HSE06 hybrid DFT gives interstitial Cl in wurtzite GaN [P63mc] (charge +1) (remark: rough, as a distortion around the defect is nearly unstable) an on-site force constant of Cl along the softest direction of 4.0 eV/Å², an on-site force constant of Cl along the intermediate principal axis of 16.7 eV/Å² and a Cl self-force constant along the stiffest principal axis of 39.7 eV/Å².